First-principles data

| Crystal | Symmetry | Theory | Result |
|---|---|---|---|
| KYCuBr5 | C2/c | HSE06 | calculated bandgap 3.63 eV |
| NiRuF6 | R-3 | HSE06 | magnitude of the largest Ni magnetic moment within atomic spheres 1.75 Bohr magnetons; magnitude of the largest Ru magnetic moment within atomic spheres 1.22 Bohr magnetons |
| Mn5Ga3Ge2 | Cmcm | r²SCAN | magnetic moment 0.00 μB/atom |
| Gd3Bi5O12 | I-43m | r²SCAN | electron effective mass m* 2.40 m₀ |